Computed values

ordered LiMg₀.₅Cd₀.₅As (P-4m2); BEEF-vdW; volume: 20.8 Å3/atom
PdNi2Al3 (P4/mmm), (110) surface, 10.3 Å film; vdW-DF-cx; calculated band-gap energy: 0.00 eV
Ba₂Cu₄Zn₅(001) slab (C2/m), d_slab = 12.4 Å; r2SCAN; electron work function: 3.04 eV
AlAu₆Ba₂Mg, (11-20) slab, thickness t ≈ 10 Å (ordered-cell indices); HSE06; electron work function: 3.90 eV
GaNb₆Pt (I4/mmm); PBEsol; calculated band-gap energy: 0.00 eV
ordered Zr₀.₅Ti₀.₅PdCuAl (P-4m2), Sc dopant on a Ti site, 1-in-4 replacement; PBEsol; energy of substitution: -0.46 eV
rock-salt scandium monosulfide (Fm-3m), Ta dopant on a Sc site, 1-in-16 replacement; AM05; average DOS within approximately ±0.4 eV of the Fermi level: 0.578 states/eV per atom
Ni₂PdPt (R-3m); PBEsol; formation energy from the elements: 0.08 eV/atom
ordered AlAs₀.₂₅P₀.₇₅ (Pm-3m); LDA; bulk modulus B: 104 GPa
Co₂Ge (dicobalt germanide) (P4/nmm); HISS; average DOS within approximately ±0.4 eV of the Fermi level: 0.260 states/eV per atom; spin polarisation near the Fermi level: 0.57 %; maximum local spin moment: 2.154 Bohr magnetons
AuPdScZn(110) slab (F-43m), d_slab = 6.8 Å; HSE06 (remark: doubtful: the k-mesh, or the interpolation on it, may be too coarse); average DOS within approximately ±0.2 eV of the Fermi level: 0.498 states/eV per atom
Al₂Co₆Fe₃In (Immm); r2SCAN; average DOS within approximately ±0.4 eV of the Fermi level: 0.491 states/eV per atom; spin polarisation near the Fermi level: -25.16 %; Voigt–Reuss–Hill shear modulus: 102.2 GPa; isotropic Young's modulus in the Voigt–Reuss–Hill (VRH) scheme: 258.9 GPa; maximum local spin moment: 2.996 Bohr magnetons; mixing energy relative to Co₂FeAl and Co₂FeIn in the Fm-3m structure: 14.02 meV atom⁻¹
Au₃In₃PdSn₂ (P3m1); HSE06; average DOS within approximately ±0.4 eV of the Fermi level: 0.300 states/eV per atom
Bi₂FeZr₆ (P31m), Sn dopant on a Bi site, 1-in-6 replacement; r2SCAN+SOC (remark: doubtful: it includes the strain energy of another functional's geometry); energy of substitution: -0.37 eV
Cu₂P₂U(11-20) slab (P-3m1), d_slab = 3.8 Å; HSE06; E_vac − E_VBM: 3.93 eV
CaPt₂ScTi(100) slab (I-4m2), d_slab = 10.9 Å; HSE06; average DOS within approximately ±0.2 eV of the Fermi level: 0.673 states/eV per atom